DFT results

Formula & Symmetry & Case & Method & Remark & Result \\
\hline
CaWO4 & I41/a & (001) surface, 5.8 Å film & HSE06@PBE & - & EA 2.7 eV \\
NiPt$_2$CoSi$_4$ & Pm, #6 & neutral antisite cobalt on the platinum sublattice (Co$_{\mathrm{Pt}}$) (next to 2 Co, 2 Pt and 6 Si), 32-atom cell, from the pure elements & LDA & doubtful: it includes the strain energy of another functional's geometry & formation energy 0.5 eV \\
ZrTi3O8 & Cmmm & - & PBE & - & a 6.628 Å; b lattice parameter 6.687 Å; c lattice constant 6.096 Å; crystal density 4.459 g/cm³; average distance from each atom to its closest neighbor 1.976 Å; average nearest-neighbor distance around O (CN = 3) 2.012 Å \\
Al$_2$BN$_3$ & Amm2, #38 & - & PET-MAD-S 1.6 (machine-learned potential) & doubtful: it includes the strain energy of another functional's geometry & mixing energy relative to BN and AlN in the P$\bar{6}$m2 structure 112.4 meV per atom \\
Ti$_2$CN & P4/mmm, #123 & neutral titanium monovacancy (V$_{\mathrm{Ti}}$) (next to 4 C and 2 N), 32-atom cell, from the pure elements & LAK & doubtful: it includes the strain energy of another functional's geometry & formation energy 5.9 eV \\
Sn$_2$Zn$_2$MgCaSe$_8$ & C2, #5 & - & PBEsol & - & average nearest-neighbor distance around Mg (CN = 4) 2.613 Å; average nearest-neighbor distance around Ca (CN = 4) 2.813 Å \\
In3GaSb4 & R3m & neutral In-on-Sb antisite (site 4 of 4), 32-atom cell & optB88-vdW & - & near-Fermi-level density of states (DOS, window half-width ≈ 0.4 eV) 0.175 states/eV per atom \\
TiBaO$_3$ & Cmm2, #35 & neutral barium monovacancy (V$_{\mathrm{Ba}}$), under +2.4% of biaxial strain in the (110) plane, 30-atom cell & PBE & doubtful: the moment doesn't fit the electron count, so bands are partly filled on this k-mesh & total spin magnetic moment of the cell 0.665 μB; maximum local spin moment 0.164 μB \\
GaInO$_2$ & R3m, #160 & atomically thin sheet, 1 layer & PBE+D3(BJ) & - & average electron effective mass 0.33 m_e \\
PtCs$_2$C$_2$(11$\bar{2}$0) & P$\bar{3}$m1, #164 & 8.6 Å film & r²SCAN & - & EA 1.3 eV \\
TiNbCu2 & P4mm & - & r²SCAN & - & near-Fermi-level density of states (DOS, window half-width ≈ 0.2 eV) 0.465 states/eV per atom; average Fermi velocity 3.833 10⁵ m/s \\
Hf3Ge2 & P4/mbm & (100) surface, 3.5 Å film & rev-vdW-DF2 & - & near-Fermi-level density of states (DOS, window half-width ≈ 0.2 eV) 1.382 states/eV per atom \\
NiCuAlIn & I4/mmm & - & LDA & doubtful: it includes the strain energy of another functional's geometry & mixing energy relative to NiCuAl$_2$ and NiCuIn$_2$ in the P4/mmm structure 62.52 meV per atom \\
Al$_4$Ga$_2$InScP$_8$ & Pm, #6 & - & PBEsol & - & volume per atom 22 Å³ per atom \\
Ta$_2$LiNaO$_6$ & R3, #146 & neutral lithium monovacancy (V$_{\mathrm{Li}}$), 40-atom cell & PBE & - & average nearest-neighbor outward relaxation at the defect site 0.118 Å; maximum host-atom displacement 0.153 Å \\
SnTiZr$_2$O$_8$ & I$\bar{4}$m2, #119 & - & LDA+U & - & average electron effective mass 0.80 m_e \\